First-principles data

Formula, Space group, Functional, Remark, Result, measured
BeCoRhO₄, Pnma, r²SCAN+U, -, largest atomic magnetic moment 2.40 μB; magnetisation μ0M 0.35 T; magnitude of the spin polarization at the Fermi level 100 %; energy of the lowest non-ferromagnetic order relative to the ferromagnetic state 29 meV per magnetic atom, -
Ni₁₃Pd₄PtIn₆N₄, Pmm2, r²SCAN, the magnetic order is undecided, largest atomic magnetic moment 0.74 μB; magnetisation μ0M 0.03 T; magnitude of the spin polarization at the Fermi level 7 %; energy of the lowest non-ferromagnetic order relative to the ferromagnetic state 0.0 meV per magnetic atom, -
LiBaSrIrO₆, P4/nmm, r²SCAN, the magnetic order is undecided, largest atomic magnetic moment 0.72 μB; magnetisation μ0M 0.00 T; magnitude of the spin polarization at the Fermi level 0.00 %; energy of the lowest non-ferromagnetic order relative to the ferromagnetic state -3.7 meV per magnetic atom, -
LiPrCo₂₆Ni₁₄Al₄B₁₂, R3m, r²SCAN, 4f moments left out, largest atomic magnetic moment 1.59 μB; magnetisation μ0M 0.79 T; magnitude of the spin polarization at the Fermi level 41 %; energy of the lowest non-ferromagnetic order relative to the ferromagnetic state 9 meV per magnetic atom, -
FeRh₂S₄, Fd3̄m, r²SCAN+rVV10, the magnetic order is undecided, largest atomic magnetic moment 3.07 μB; magnetisation μ0M 0.00 T, -
EuBO3, P21/m, r²SCAN, the magnetic order is undecided, largest atomic magnetic moment 6.00 μB; magnetisation μ0M 0.00 T; energy of the lowest non-ferromagnetic order relative to the ferromagnetic state -1 meV per magnetic atom, -
AlTa₂O₆, Cmmm, r²SCAN, -, largest atomic magnetic moment 0.19 μB; magnetisation μ0M 0.03 T; energy of the lowest non-ferromagnetic order relative to the ferromagnetic state -6.7 meV per magnetic atom, -
ScHfTiC₂, P3̄m1, r²SCAN, the magnetic order is undecided, largest atomic magnetic moment 0.05 μB; magnetisation μ0M 0.02 T; magnitude of the spin polarization at the Fermi level 8 %, -
Nb₁₀Co₂Pt₃, Pmn2₁, r²SCAN, -, largest atomic magnetic moment 1.53 μB; magnetisation μ0M 0.01 T; magnitude of the spin polarization at the Fermi level 6 %; energy of the lowest non-ferromagnetic order relative to the ferromagnetic state -11 meV per magnetic atom, -
MnGa₂O₄, P4₁22, r²SCAN+U, -, largest atomic magnetic moment 4.17 μB; magnetisation μ0M 0.00 T; energy of the lowest non-ferromagnetic order relative to the ferromagnetic state -46 meV per magnetic atom, "MnGa2O4 (spinel, Fd-3m): ordered moment = 3.6 μB (for Mn, Mn2+ on tetrahedral A sites, neutron diffraction)"
CsNaUS3, Cmcm, r²SCAN+rVV10, -, largest atomic magnetic moment 1.93 μB; magnetisation μ0M 0.00 T; energy of the lowest non-ferromagnetic order relative to the ferromagnetic state -5 meV per magnetic atom, -
CuMnTeO₆, P4₂nm, r²SCAN+U, -, largest atomic magnetic moment 2.99 μB; magnetisation μ0M 0.25 T; magnitude of the spin polarization at the Fermi level 100 %; energy of the lowest non-ferromagnetic order relative to the ferromagnetic state -62 meV per magnetic atom, -